Computed values

Task: estimate the LDA result for Mg3MnTe4 (space group P-4m2, no. 115) ((001) in-plane biaxial strain of +2.25%).
Answer: largest on-site spin moment 4.299 Bohr magnetons

Q: What does PBE+U give for NaTlNiO2 (space group P21/c)?
A: The largest on-site spin moment is 1.750 Bohr magnetons.